DFT results

- short-circuited W(110)/Hf0.5Zr0.5O2(001)/W(110) capacitor with a polar Pca2_1 film, 8 cation planes thick, ordered alloy, bcc W strained to fit the film, single domain, polarization counted from cubic fluorite, with Ge in place of all the outermost cations at its top interface, polarized away from the top interface: RPBE on r2SCAN+rVV10 geometries (remark: not checked against measurements; an interface reacted) Ez in the film (+z along the out-of-plane polarization) -3.5 MV/cm